HSE06+D3 predicts that C$_{12}$As$_{4}$N$_{12}$IF$_{31}$ (space group P1, triclinic) has a calculated band gap of 3.9 eV.
DFT-HSE06 gives Cs2LiGaAs2 (space group Ibam) a calculated band gap of 1.7 eV.
G0W0 with spin-orbit coupling gives PbTeSe$_{3}$ (space group R3c, rhombohedral) a calculated band gap of 1.1 eV.
DFT-HSE06 predicts that Mg2TaN3 (space group C2/m) has a calculated band gap of 2.1 eV.
DFT-HSE06 predicts that LiNd3CuHf(SO4)4(TeO3)4 (space group P1) (remark: 4f levels left out) has a calculated band gap of 4.2 eV.
DFT-HSE06 predicts that CuSi$_{2}$P$_{3}$ (space group Cmc2$_{1}$, orthorhombic) has a calculated band gap of 1.4 eV.
DFT-r2SCAN gives ScSn$_{3}$ (space group Cmcm, orthorhombic) a calculated band gap of 0.0 eV.
DFT-HSE06 gives Cu$_{4}$Mg$_{4}$NiO$_{9}$ (space group C2/m, monoclinic) a calculated band gap of 3.0 eV.
DFT-r2SCAN predicts that Zn$_{2}$(NH$_{2}$)F$_{3}$ (space group P2$_{1}$/m, monoclinic) has a calculated band gap of 3.5 eV.
DFT-PBEsol predicts that ScRu$_{3}$Be$_{2}$Al$_{6}$ (space group P6/mmm, hexagonal) has a calculated band gap of 0.0 eV.
DFT-HSE06 predicts that Zn5In2Sn5N12 (space group Cm) has a calculated band gap of 0.6 eV.
Measurements on BeTe (F-43m) find a band gap of 2.8 eV. HSE06 with spin-orbit coupling gives beryllium telluride (BeTe) (space group F$\bar{4}$3m, cubic) a calculated band gap of 2.4 eV.